Simulation summary

DFT-LDA predicts that trigonal N2 Ta1 W1 [P3m1, No. 156] (remark: doubtful: it includes the strain energy of another functional's geometry) has a formation energy of -0.92 eV/atom.
SCAN gives α-GeTe [R3m, No. 160] (remark: doubtful: it includes the strain energy of another functional's geometry) a formation energy of -0.05 eV/atom. In experiments on GeTe (R3m), the formation enthalpy is -7.8 kcal/mol (298 K).
r2SCAN meta-GGA predicts that triclinic Al1 Ga2 O6 Sc1 [P1, No. 1] has a formation energy of -2.77 eV/atom.
PET-OMat-S (machine-learned potential) predicts that a two-dimensional (2D) nanosheet of monoclinic Nb1 S2 Se2 Ta1 [C2/m, No. 12] (layer number N = 1) (remark: doubtful: it includes the strain energy of another functional's geometry) has a formation energy of -0.92 eV/atom.
PET-OMat-S (machine-learned potential) gives hexagonal Ru1 Si1 W1 [P6̄2m, No. 189] a formation energy of -0.24 eV/atom.
SevenNet-l3i5 (machine-learned potential) gives Mg2Cd3SeTe4 [Cm] a formation energy of -0.68 eV/atom.
DFT (PBE) gives monoclinic Al1 As4 Ga2 P2 Sb3 [Cm, No. 8] a formation energy of -0.11 eV/atom.
r2SCAN meta-GGA gives vacancy-ordered double perovskite Cs₂SnCl₆ (remark: doubtful: it includes the strain energy of another functional's geometry) a formation energy of -1.80 eV/atom.